When Mo2CuRh (P4/mmm) is calculated with DFT (LDA), the formation energy is 0.07 eV/atom.